Q: What does HSE06 on r²SCAN+rVV10 geometries give for monoclinic (P21/c) ZrO2 with Ge on 3.12% of the cation sites and Sn on 3.12% of the cation sites (stress-free, one quasi-random Zr30GeSnO64 cell) (remark: not checked against measurements)?
A: The E_HOMO − E_HOMO(polar Pca2_1 phase), anion-aligned is 0.05 eV and the CBO with respect to the polar Pca21 phase, aligned at the anions is -0.24 eV.

Task: estimate the HSE06 on r²SCAN+rVV10 geometries result for centrosymmetric orthorhombic (Pbcn) HfO₂ with Y dopants on 6.25% and Mo dopants on 3.12% of the metal sites (unstressed, disorder represented by a single Hf₂₉Y₂MoO₆₄ quasirandom cell) (remark: not checked against measurements).
Answer: E_HOMO − E_HOMO(polar Pca2_1 phase), anion-aligned -0.35 eV and CBO with respect to the polar Pca21 phase, aligned at the anions 0.23 eV